Simulation summary

otherwise H-terminated Si(110), band of the twist of SiH2 bonded to Cl and Ge (one mode per cell) at the reacting site before the step SiH2Cl* → SiH* + HCl(g) (at two bonded surface atoms (Ge-SiH2Cl and Ge-H)), cell area 1.3 nm² by r²SCAN+rVV10 -> harmonic wavenumber 696 cm-1, harmonic wavenumber with D in place of H 501 cm-1
NH2-terminated α-cristobalite SiO2(101) (4.9 NH2/nm²), band of the twist of NH2 bonded to Hf and Si (the higher in wavenumber of 2 such; one mode per cell) at the reacting site after the step N-H* + HfCl4 → N-HfCl3* + HCl, cell area 1.6 nm² by rev-vdW-DF2 (remark: such values missed their lab check in r2SCAN+rVV10; one of several forms of this termination; the product may have lower forms) -> harmonic wavenumber 1004 cm-1